DFT results

We ran HSE06 hybrid DFT on the Vac_{Ga}-Si_{Ga} complex in gallium(III) nitride (charge +1, spin 3/2, about C1 symmetry, nucleus: Ga with 4 N at 1.93 to 1.94 Å, 1.94 Å from the atom with the most spin) (remark: a state with opposed spins is lower; the ground state is unsure; the isotropic part lacks core polarization) and found that its principal ⁶⁹Ga hyperfine value (smallest in size) is -30.4 MHz, its principal ⁶⁹Ga hyperfine value (middle in size) is -33.1 MHz and its principal ⁶⁹Ga hyperfine value (largest in size) is -34.0 MHz.